First-principles data

1. orthorhombic La₅MnPb₃ (space group Pbcm): DFT-r2SCAN La 5d PDOS at EF (states/eV/La atom) 0.67, La 4f PDOS at EF (states/eV/La atom) 0.074, Mn 3d PDOS at EF (states/eV/Mn atom) 0.50, Pb 6s PDOS at EF (states/eV/Pb atom) 0.009, Pb 6p PDOS at EF (states/eV/Pb atom) 0.15
2. hexagonal BaH₂NiSb (space group P6₃/mmc): DFT-r2SCAN Ba 5d PDOS at EF (states/eV/Ba atom) 0.22, Ni 3d PDOS at EF (states/eV/Ni atom) 0.48, Sb 5s PDOS at EF (states/eV/Sb atom) 0.016, Sb 5p PDOS at EF (states/eV/Sb atom) 0.73, H 1s PDOS at EF (states/eV/H atom) 0.044
3. rhombohedral S₆Y₃Zr (space group R3̄): DFT-r2SCAN Y 4d PDOS at EF (states/eV/Y atom) 0.074, Zr 4d PDOS at EF (states/eV/Zr atom) 0.54, S 3p PDOS at EF (states/eV/S atom) 0.018
4. Ta3Mn (space group P4/mmm): DFT-r2SCAN Ta 5d PDOS at EF (states/eV/Ta atom) 0.54, Mn 3d PDOS at EF (states/eV/Mn atom) 0.39
5. V5As4 (space group I4/m): DFT-r2SCAN V 3d PDOS at EF (states/eV/V atom) 0.76, As 4s PDOS at EF (states/eV/As atom) 0.008, As 4p PDOS at EF (states/eV/As atom) 0.093
6. orthorhombic Sb₃SnTi₁₂ (space group Pmmm): DFT-r2SCAN Ti 3d PDOS at EF (states/eV/Ti atom) 1.02, Sn 5s PDOS at EF (states/eV/Sn atom) 0.011, Sn 5p PDOS at EF (states/eV/Sn atom) 0.18, Sb 5s PDOS at EF (states/eV/Sb atom) 0.007, Sb 5p PDOS at EF (states/eV/Sb atom) 0.093
7. tetragonal Au₂LaSi₂ (space group I4/mmm): DFT-r2SCAN La 5d PDOS at EF (states/eV/La atom) 0.35, La 4f PDOS at EF (states/eV/La atom) 0.098, Au 5d PDOS at EF (states/eV/Au atom) 0.082, Si 3p PDOS at EF (states/eV/Si atom) 0.25
8. hexagonal CrPSc (space group P6̄2m): DFT-r2SCAN Sc 3d PDOS at EF (states/eV/Sc atom) 0.60, Cr 3d PDOS at EF (states/eV/Cr atom) 0.67, P 3p PDOS at EF (states/eV/P atom) 0.045
9. tetragonal Hf₂NbRu₃ (space group P4/mmm): DFT-r2SCAN Hf 5d PDOS at EF (states/eV/Hf atom) 0.17, Nb 4d PDOS at EF (states/eV/Nb atom) 0.98, Ru 4d PDOS at EF (states/eV/Ru atom) 0.63
10. tetragonal Mg₄Ni (space group I4/m): DFT-r2SCAN Ni 3d PDOS at EF (states/eV/Ni atom) 0.45
11. monoclinic Ti₅Zn₂ (space group C2/m): DFT-r2SCAN Ti 3d PDOS at EF (states/eV/Ti atom) 0.94, Zn 3d PDOS at EF (states/eV/Zn atom) 0.016
12. PtZnBi (space group F-43m): DFT-r2SCAN Pt 5d PDOS at EF (states/eV/Pt atom) 0.19, Zn 3d PDOS at EF (states/eV/Zn atom) 0.009, Bi 6s PDOS at EF (states/eV/Bi atom) 0.020, Bi 6p PDOS at EF (states/eV/Bi atom) 0.50